{"compound": "bare Ru(0001) against SiOCH (modelled by methylated amorphous SiO₂ with 2.8 Si-CH₃ and 1.4 OH per nm²)", "system": "initial uptake of tricarbonyl(trimethylenemethane)ruthenium after the inhibitor acetylacetone (enol) (100 Pa; a layer with a one-molecule gap in each cell wherever it stays), precursor pressure of 10 Pa", "method": "transition-state theory on rev-vdW-DF2//r2SCAN+rVV10 (no better than guessing on published processes)", "remark": "this method missed its lab check on sticking probabilities; first steps on ideal surfaces, not a film's selectivity; one patch of a glass that a learned potential made; the limits are for a further step that takes 1 s or no time; the slab may have a lower form; this approach missed its lab check on selectivity; uptake on Ru(0001) is rough; uptake on SiOCH may be too low", "lower bound on log10(r_uptake on Ru(0001) / r_uptake on SiOCH) at 250 °C": 8.0, "lower bound on log10(r_uptake on Ru(0001) / r_uptake on SiOCH) at 350 °C": 6.7, "upper bound on log10 of the uptake-rate ratio, Ru(0001) to SiOCH, at 250 °C": 10.4, "upper bound on log10 of the uptake-rate ratio, Ru(0001) to SiOCH, at 350 °C": 10.8}